Calculated properties

## VTiCrSe₄ in No. 1
r2SCAN results
unit-cell parameter a: 3.665 Å
lattice constant b: 6.377 Å
c-axis length: 6.982 Å

## La3Bi2Te in Immm, (001) surface, 13.8 Å film
PBEsol results
surface energy per unit area: 1.04 J m-2

## Al2MoO6 in P42/mnm
WC results
remark: doubtful: it includes the strain energy of another functional's geometry
E_form: -2.63 eV per atom

## Ti5Rh3 in P63/mcm
optB88-vdW results
mean density of states in a window of roughly ±0.4 eV centred on EF: 1.194 states/eV per atom

## Al₅RhMoW in No. 123, point defect Si_Al (next to 6 Al, 2 Mo, 2 Rh and 2 W), 1/20 substitution
r2SCAN results
substitutional energy: 0.19 eV

## BiTaO4 in P-1, Fe substituting for Ta (site 2 of 2), 25% Fe
r2SCAN results
net spin magnetization integrated over the cell: 5 μ_B
largest atomic spin magnetic moment: 3.994 μ_B

## PdTi₈Si₂Sb₄ in No. 5, neutral point defect Oᵢ, 30-atom simulation cell
r2SCAN results
largest displacement of a host atom: 0.726 Å

## ZnAgAu₄Mg₂ in No. 123, neutral point defect Au_Ag, 32-atom simulation cell
r2SCAN results
mean density of states in a window of roughly ±0.4 eV centred on EF: 0.262 states/eV per atom